First-principles data

According to r2SCAN, a Ga atom (with a share of the trapped electrons; neighbours O at 1.88 and 1.89 Å; nearest metal Ga at 2.59 Å; 4.17 Å from the defect) at interstitial H (charge -1; as a hydroxyl; nearest metals Ga at 2.2 Å, Ga at 2.2 Å, Zn at 2.4 Å, Ga at 2.9 Å and Ga at 3.1 Å) in Ga-Zn-O in the amorphous phase (Ga:Zn at. ratio 2:1) (remark: such values missed their lab check; a learned potential made the glass; metals trap two of the electrons) has a quadrupole interaction constant C_Q of the ⁷¹Ga nucleus of 50.9 MHz and a quadrupolar asymmetry of 0.56.
According to RPBE//rev-vdW-DF2, the reaction RhCl3* → RhCl2* + Cl* on Rh(111) precovered with 9.9 Si per nm² (1.01 nm² cell) (remark: the clean surface's value is doubtful) has a ΔE_TS relative to the clean surface (gas-phase reference for both) of -2.44 eV.
At the r2SCAN molecular dynamics level, the recoil ejection of HfF from the surface of amorphous HfO2 with 6.7 OH per 100 Å², then with 1.7 OH per 100 Å² replaced by F (COM kick to HfF along the outward normal, E_recoil = 17.91 eV, 5 Hf-O bonds to slab, group's Hf at depth 3.22 Å from topmost atom, A_cell = 1.19 nm², T = 0 K, one run) (remark: may be off, as the trajectory didn't conserve energy well; a learned potential made the glass) shows a HfFO(OH) desorption angle, measured from the normal as it comes clear of 16 deg, a lateral kinetic energy of HfFO(OH) as it clears the surface of 0.19 eV, a rotational and vibrational kinetic energy of HfFO(OH) on leaving the surface of 0.84 eV, a kinetic energy E_k of the slab as the HfFO(OH) comes free of the surface of 2.80 eV and a max atomic displacement (slab atoms, at the time of HfFO(OH) escape) of 0.72 angstrom.
At the r2SCAN+rVV10//rev-vdW-DF2 level, the elementary step *TiBr4 → *TiBr3 + *Br on Si-terminated C54-TiSi2(111) in the presence of 8.8 preadsorbed CH3 per nm² (1.36 nm² surface supercell) (remark: the same calculation in rev-vdW-DF2 missed its lab check on clean surfaces' barriers; the surface itself rearranges; the layer rearranges into a higher form than its reference, and a lower one may exist; may include a further rebuilding of the surface) shows an activation energy (E_a) relative to the adsorbed reactant state of 1.41 eV and a transition-state energy relative to the gas-phase reactant of 0.81 eV.
At the r2SCAN+rVV10 level, a polar o-phase (Pca21) HfO2 (010) film with 6 layers of metal ions and vacuum on both sides (polar axis c, 2×1 cell, bare, doped with 1 Ti for Hf per 53 Å² cell, dopants in the second cation layer at the face with the higher vacuum level before doping) (remark: not checked against measurements; the k-mesh can miss a band edge) shows an E_vac − E_VBM at the face with the higher vacuum level before doping of 7.99 eV, a surface ionization energy, face with the lower undoped-film vacuum level of 8.11 eV, a χ, face with the higher vacuum level pre-doping of 4.69 eV, an electron affinity at the face with the lower pre-doping vacuum level of 4.81 eV and a theoretical bandgap (counting any surface states) of 3.30 eV.
At the RPBE//r2SCAN+rVV10 level, the reaction O-H* + O-Zr(NEt2)3* → (O)2Zr(NEt2)2* + HNEt2 (later ligand exchange; following O-H* + Zr(NEt2)4 → O-Zr(NEt2)3* + HNEt2; the grafted Zr is bonded to two O of the surface) on hydroxylated monoclinic ZrO2(-111), with 4.5 bridging OH per nm² (1.33 nm² surface cell) (remark: r2SCAN+rVV10 missed its lab check on barriers) shows a reaction barrier of 0.67 eV and a reverse barrier height measured from the adsorbed product state of 0.56 eV.
At the rev-vdW-DF2//r2SCAN+rVV10 level, the reaction Si2H6(g) → SiH3* + SiH3* (dissociative adsorption) at two atoms of one trimer (bare As and bare As) on bare (111)B face of GaAs reconstructed with 2×2 periodicity (surface cell area 1.66 nm²) (remark: r2SCAN+rVV10 missed its lab check on barriers) shows a ΔE‡ (from the adsorbed state) of 1.80 eV, a saddle-point energy relative to the separated reactants of 1.45 eV, a reverse activation energy of 1.76 eV and a maximum uphill energy along the reaction pathway, from any state to any later one of 1.80 eV.
According to RPBE//r2SCAN+rVV10, the etch step (*N)SiF3 + HF(g) + H2O(g) → *NH + H2O(g) + SiF4(g) (HF breaking the last Si-N back bond, with H2O as the proton's relay; once the site has reacted with 2 HF) on β-Si3N4(0001) with 6.0 F and 6.0 NH per nm² (1.50 nm² cell) (remark: r2SCAN+rVV10 missed its lab check on barriers) has a barrier height ΔE‡ above the adsorbed pre-reaction complex of 1.40 eV, a relative TS energy (separated reactants = 0) of 1.04 eV and an activation energy of the reverse reaction starting from the adsorbed products of 2.29 eV.
At the ωB97M-V/SMD//B3LYP-D4 level, the transition state in the aqueous cleavage of the Si-Si bond of SiH(SiH3)2-SiH3 (a cluster model of silicon) by water (2 further explicit waters, in pure water, direct path with no adduct; at this point: Si-O forms, Si-Si breaks and H transfer) shows a Wiberg bond index of the Si–Si bond to the leaving group of 0.26, an IAO charge on the central Si atom of 0.58 e, a partial charge on the leaving silicon from intrinsic atomic orbital analysis of -0.18 e and a forming-bond Si–O Wiberg index of 0.64.
According to B3LYP-D4/C-PCM, the first intermediate in the aqueous cleavage of the Si-Si bond of SiF3-SiF3 (a cluster model of silicon) by water (3 further explicit waters, in pure water, associative path; at this point: adduct) has a Si–Si_LG distance (LG: leaving group) of 2.364 angstrom.
According to r2SCAN molecular dynamics, one impact of a neutral 25 eV Ne atom on SiO2 (amorphous, 1.4 free OH/nm²) (θ = 0° from the surface normal, impact parameter b = 0.34 Å (O, depth 0.6 Å) and 1.46 Å (Si, depth 1.2 Å), T_slab = 0 K, depth = 0 at the topmost host atom, negative above) (remark: the total energy wasn't well conserved; one trajectory, not a mean; a learned potential made the glass) has an E_k(slab) after 41.5 fs of 7.32 eV, an E_k(slab) after 53.5 fs of 5.19 eV, an E_k(slab) after 101.5 fs of 5.52 eV, an E_k(slab) after 152.5 fs of 5.96 eV, an E_k(slab) after 246.5 fs of 8.04 eV and an E_k(slab) after 324.9 fs of 7.73 eV.
At the RPBE//r2SCAN+rVV10 level, the etch step (*Ge)SiH2(OH) + HF(g) + H2O(g) → *GeH + H2O(g) + SiH2F(OH)(g) (HF breaking the last Si-Ge back bond, with H2O as the proton's relay) on Ge(111):H (1 H per top Ge) (1.25 nm² supercell) (remark: not checked against measurements) shows a combined adsorption energy E_ads of both molecules in the pre-reaction complex (negative if favourable) of -0.49 eV, a reaction energy from separated reactants to separated products of -1.25 eV, an E(adsorbed products) − E(separated reactants) of -1.08 eV and a desorption energy E_des of both gas-phase products of -0.17 eV.